Cd2PtPuO6 [#12] | DFT (r2SCAN) | energy above hull 134 meV/atom | cohesive energy 4.49 eV/atom | density 9.22 g/cm³ | formation energy with spin-orbit coupling -1.723 eV/atom
SrCu(SeO4)2 [P-1] | DFT (r2SCAN) | formation energy -1.21 eV per atom
Ba2SiSe3S [P21/m] | r²SCAN+rVV10 shifted to the HSE06 gap | onset of direct absorption at 1 per μm 3.44 eV | calculated onset above band gap 0.09 eV | onset of direct absorption at 10 per μm 4.10 eV | direct absorption at 589 nm 0.00 per μm | efficiency of an ideal solar cell 0.5 μm thick by direct absorption 1.4 %
C12H7Cl2NO6 [#7] | hybrid DFT (HSE06) | calculated least direct gap 2.27 eV | calculated band gap with spin-orbit coupling 2.27 eV
Ag3Au3Zn2 [#63] | DFT (r2SCAN) | plasma frequency 6.58 eV | rms Fermi velocity 9.90 ×10⁵ m/s | resistivity times mean free path 12.0 ×10⁻¹⁶ Ω m² | lowest plasma frequency 6.21 eV | highest plasma frequency 6.87 eV | resistivity times mean free path along best axis 11.0 ×10⁻¹⁶ Ω m²
BaScTe3 [C2/m] | r²SCAN+rVV10 | calculated least direct gap with spin-orbit coupling 1.33 eV
Zr5GeSb2 [#140] | DFT (r2SCAN) | electrons per atom (filled shells, Zr 4d) 3.2 | band centre from the Fermi level (filled shells, Zr 4d) -1.89 eV | electrons per atom (filled shells, Ge 4s) 1.3 | band centre from the Fermi level (filled shells, Ge 4s) -9.31 eV | electrons per atom (filled shells, Ge 4p) 2.9 | band centre from the Fermi level (filled shells, Ge 4p) -3.38 eV
Ti6AgSb2 [#189] | DFT (r2SCAN) | electrons per atom (filled shells, Ti 3d) 3.0 | band centre from the Fermi level (filled shells, Ti 3d) -1.32 eV | electrons per atom (filled shells, Ag 4d) 9.6 | band centre from the Fermi level (filled shells, Ag 4d) -6.05 eV | electrons per atom (filled shells, Sb 5s) 1.5 | band centre from the Fermi level (filled shells, Sb 5s) -10.45 eV
zirconium chloride [#29] | r²SCAN+rVV10 | formation energy -2.16 eV per atom [measured: ZrCl4 (P2/c): formation enthalpy -980.52 kJ/mol (polycrystal, 298.15 K, chlorination calorimetry)]
Bi2ScO4I [#123] | r²SCAN shifted to the HSE06 gap+SOC | refractive index at long wavelengths 2.53 | electronic permittivity 6.42 | refractive index at 589 nm 2.76 | birefringence at long wavelengths 0.045 | birefringence at 589 nm 0.088 | onset of direct absorption at 1 per μm 2.30 eV
Bi2ZnCrO6 [#1] | r²SCAN+U | mean Bader basin volume (Bi) 18.4 Å³ | mean Bader basin volume (Zn) 9.3 Å³ | mean Bader basin volume (Cr) 7.0 Å³ | mean Bader basin volume (O) 12.4 Å³
C8H9NO9Zn [#2] | r²SCAN+rVV10 | distance to the next valence band 0.00 eV
K2SrNpBr8 [#10] | r²SCAN+rVV10 shifted to the HSE06 gap | refractive index at long wavelengths 1.75 | electronic permittivity 3.06 | refractive index at 589 nm 1.81 | birefringence at long wavelengths 0.044 | birefringence at 589 nm 0.039 | onset of direct absorption at 1 per μm 2.43 eV
GaTa(PO4)2(SO4) [Cc] | hybrid DFT (HSE06) | calculated least direct gap 5.18 eV | calculated band gap with spin-orbit coupling 5.13 eV | calculated least direct gap with spin-orbit coupling 5.13 eV
CsK(ClO4)2 [#166] | hybrid DFT (HSE06) | calculated band gap 7.88 eV
vanadium(IV) selenide [#166] | r²SCAN+rVV10 | absorption of a small sphere in water (400 to 700 nm) 15 μm²/μm³ | absorption of a small sphere in water (700 to 1350 nm) 3.5 μm²/μm³
Au3Cd [#221] | DFT (r2SCAN) | unscreened plasma energy of free electrons 8.73 eV | plasmonic quality −ε1/ε2 at 633 nm 2.2 | sunlight absorbed by an opaque piece 19 % | daylight through a 10 nm film 46 % | mean interband ε2 from 800 to 2500 nm 6.8
ScTiGa2 [P4/mmm] | DFT (r2SCAN) | calculated band gap 0.00 eV
Mg2Au3Al [#65] | DFT (r2SCAN) | bulk modulus 103 GPa
TlBiP2S7 [P21/c] | DFT (r2SCAN) | mean electron effective mass 1.80 electron masses
MoPd6In [P4/mmm] | DFT (r2SCAN) | field gradient Vzz (In) 1.30 ×10²¹ V/m² | field gradient's asymmetry (In) 0.00 | quadrupole coupling size (In) 24.2 MHz | highest NQR line (In) 4.04 MHz
Cr2GeO4F2 [#62] | r²SCAN+U | elastic constant (C44) 95.0 GPa | elastic constant (C55) 85.2 GPa | elastic constant (C66) 77.4 GPa
Sr5Pd2Ge [#140] | DFT (r2SCAN) | net magnetic moment 0.05 μB per atom
SnPTe3 [Pc] | r²SCAN+rVV10 | distance to the next valence band 0.04 eV
Tl2OsCl4F2 [C2/m] | r²SCAN+rVV10 | mean electron effective mass 14.00 electron masses
CsAgSrBr4 [#11] | r²SCAN+rVV10 shifted to the HSE06 gap | refractive index at long wavelengths 1.81 | electronic permittivity 3.27 | refractive index at 589 nm 1.85 | birefringence at long wavelengths 0.044 | birefringence at 589 nm 0.046 | Abbe number 31
Bi12CoO20 sillenite | r²SCAN+U shifted to the HSE06 gap | refractive index at long wavelengths 2.38 | electronic permittivity 5.66 | refractive index at 589 nm 2.55 | onset of direct absorption at 1 per μm 2.32 eV | calculated onset above band gap 0.03 eV | onset of direct absorption at 10 per μm 2.65 eV
Rh3IrIn4 [#123] | DFT (r2SCAN) | shear modulus 70.0 GPa | Young's modulus 186 GPa | Poisson ratio 0.33 | density 12.1 g/cm³ | hydrostatic bulk modulus 179 GPa | universal anisotropy index 0.81
Sc2Co3Al [#194] | DFT (r2SCAN) | wavelength (dip in reflectance) 580 nm | reflectance (dip in reflectance) 56 %
AcRh(AsO4)2 [#12] | DFT (r2SCAN) | hole mass (along b) 2.2 m_e | hole mass (along a) 2.6 m_e
RbAgMnCl5 [#15] | hybrid DFT (HSE06) | calculated least direct gap 1.16 eV
Sr4AgSn3 [Pmm2] | DFT (r2SCAN) | states at the Fermi level 0.40 per eV per atom